Crystal; Symmetry; System; Functional; Strain perpendicular to the (112̄0) plane [%]
rhombohedral LaAlO3; R-3c; +3% biaxial strain in the (11-20) plane; DFT (PBEsol); -1.875
ordered Ga₀.₅Al₀.₅N; P3m1; -1% biaxial strain in the (11-20) plane; DFT (PBEsol); 0.669